DFT results

Compound; Space group; Method; Remark; Energy of mixing from Al4AsSb3 and In4AsSb3 in the Amm2 structure [meV/atom]
AlIn3AsSb3; Amm2, #38; PBE0; doubtful: it includes the strain energy of another functional's geometry; 28.20